formula & system & theory & remark & base-10 logarithm of the per-site net rate in s⁻¹ at 150 °C, assuming no competing reactions & base-10 logarithm of the per-site net rate in s⁻¹ at 250 °C, assuming no competing reactions & base-10 logarithm of the per-site net rate in s⁻¹ at 350 °C, assuming no competing reactions & base-10 logarithm of the per-site net rate in s⁻¹ at 450 °C, assuming no competing reactions \\
\hline
amorphous SiO2 with 4.1 OH per nm² & reaction O-H* + SiMe2(nOct)(NMe2) → O-SiMe2(nOct)* + HNMe2 (SiMe2(nOct)(NMe2) = (dimethylamino)dimethyl(octyl)silane), 2.90 nm² cell, gas at 10 Pa & transition-state theory on r²SCAN+rVV10 & this method missed its lab check on sticking probabilities; a lower path may exist; crowded by its periodic images; no saddle was found; one patch of a glass that a learned potential made; the slab has a lower form & 1.9 & 0.9 & 0.2 & -0.3 \\